DFT results

Calculations on an O vacancy near the amorphous SiO₂/β-Ga₂O₃(2̄01) interface (6.1 Å into the β-Ga2O3 from interface 1, total charge +2, reaction: H in the O vacancy + H on a nearby anion → the vacancy + H2) with r²SCAN (remark: one path at one site in one model; only H's modes are counted; not checked against measurements) yield a ΔZPE of the forward barrier for H of -0.139 eV, a ΔZPE of the forward barrier for D of -0.098 eV, a zero-point energy correction to the reverse barrier for hydrogen of -0.054 eV, a ΔE_ZPE,rev (D) of -0.038 eV, a reaction-energy shift from zero-point motion for ¹H of -0.085 eV and a ZPE correction to ΔE_rxn with D in place of H of -0.060 eV.

With r²SCAN, we obtain for a Ge-centred dangling bond with Si₂Ge back-bonds near the SiO₂/Si₀.₅Ge₀.₅(001) interface with Si₀.₅Ge₀.₅ at its own relaxed lattice constant (0.5 Å into the Si0.5Ge0.5 from interface 2, total charge 0, reaction: Ge-H + H2O → Ge-OH + H2) (remark: one path at one site in one model; the products have a lower arrangement; only H's modes are counted; not checked against measurements) a ΔZPE of the forward barrier for H of -0.142 eV, a ΔZPE of the forward barrier for D of -0.101 eV, a zero-point energy correction to the reverse barrier for hydrogen of -0.057 eV, a ΔE_ZPE,rev (D) of -0.040 eV, a reaction-energy shift from zero-point motion for ¹H of -0.085 eV and a ZPE correction to ΔE_rxn with D in place of H of -0.060 eV.